Simulation summary

PET-MAD-S 1.6+D3(BJ) (machine-learned potential) gives InGa$_{5}$P$_{2}$Sb$_{4}$ (P3m1) (ε$_{biax}$ = -1.5% in the (0001) plane) a strain energy of 4.545 meV per atom and an average in-plane normal stress (+ tensile, − compressive) of -1.882 GPa.
PET-MAD-S 1.6+D3(BJ) (machine-learned potential) predicts that Ag$_{2}$CdSnTeS$_{2}$Se (Cm) (uniaxially strained by +1.2% along [010]) has a strain energy of 0.395 meV per atom and a uniaxial stress (+ tensile, − compressive) of 0.407 GPa.
MACE-MPA-0 (machine-learned potential) predicts that ZrPd$_{2}$NiSi$_{4}$ (Pm) (ε$_{biax}$ = +2.25% in the (100) plane) has a strain energy of 9.479 meV per atom and an average in-plane normal stress (+ tensile, − compressive) of 4.507 GPa.
GGA-PBEsol gives rhombohedral BaBiO$_{3}$ (R$\bar{3}$) ([0001]–[11$\bar{2}$0] shear strain: +2.4%) (remark: doubtful: the cells may differ in a second way, such as a distortion that only some of them made, so their differences needn't come from the stated change) a strain energy of -0.136 meV per atom.
PET-OMat-S (machine-learned potential) predicts that stannite-type Cu$_{2}$ZnSnSe$_{4}$ ([110]–[001] shear strain: +2.25%) has a strain energy of 1.280 meV per atom and a shear component of the stress tensor of 0.754 GPa.
MACE-MPA-0 (machine-learned potential) predicts that MoRu3Ni2 (Amm2) (-1% uniaxial strain along [100]) has a strain energy of 1.587 meV per atom and a uniaxial stress (+ tensile, − compressive) of -3.827 GPa.
MACE-MPA-0 (machine-learned potential) predicts that alpha-GeTe (R3m) ([1$\bar{1}$00]–[11$\bar{2}$0] shear strain: +3%) has a strain energy of 2.101 meV per atom and a shear component of the stress tensor of 0.786 GPa.
MACE-MPA-0 (machine-learned potential) predicts that Fe$_{5}$Co$_{2}$Ni$_{5}$ (C2/m) ([010]–[001] shear strain: +2.25%) has a strain energy of 2.154 meV per atom and a shear component of the stress tensor of 2.685 GPa.
PET-OMat-S (machine-learned potential) gives GdGa$_{2}$ (P6/mmm) (+3% strain along the [1$\bar{1}$00] axis, no transverse cell relaxation) a strain energy of 8.989 meV per atom and a uniaxial stress (+ tensile, − compressive) of 4.163 GPa.
r2SCAN+D3(BJ) gives WTi$_{2}$S$_{2}$Se$_{4}$ (P3m1) (ε$_{biax}$ = -2% in the (0001) plane) a strain energy of 11.99 meV per atom and an average in-plane normal stress (+ tensile, − compressive) of -4.538 GPa.
r²SCAN predicts that Hf$_{4}$WN$_{4}$ (I4/m) (+3.6% (100) biaxial strain, out-of-plane dimension fixed) (remark: doubtful) has a strain energy of 56.01 meV per atom.
BEEF-vdW gives chalcopyrite AgAlS$_{2}$ (ε$_{biax}$ = +2% in the (100) plane) a strain energy of 3.320 meV per atom and an average in-plane normal stress (+ tensile, − compressive) of 1.236 GPa.
MACE-MPA-0 (machine-learned potential) gives Mg$_{2}$CdZn$_{4}$O$_{7}$ (R3m) (uniaxially strained by -1.5% along [0001]) a strain energy of 1.577 meV per atom and a uniaxial stress (+ tensile, − compressive) of -2.588 GPa.
GGA-PBEsol gives Cs$_{2}$AgBiBr$_{6}$ double perovskite (ε$_{biax}$ = +3% in the (111) plane) a strain energy of 5.793 meV per atom and an average in-plane normal stress (+ tensile, − compressive) of 0.883 GPa.
GGA-PBEsol predicts that ε-FeSi (P2$_{1}$3) (ε$_{biax}$ = -3% in the (110) plane) has a strain energy of 33.05 meV per atom and an average in-plane normal stress (+ tensile, − compressive) of -17.18 GPa.
GGA-PBEsol gives ordered W$_{0.6}$Mo$_{0.4}$ (Fmmm) (uniaxially strained by +1.5% along [001]) (remark: doubtful) a strain energy of 3.889 meV per atom.